Calculated properties

K2H2MnOF5 (P21/m) / DFT (PBEsol) (remark: not the ground state) / theoretical gap between filled and empty levels 0.227 eV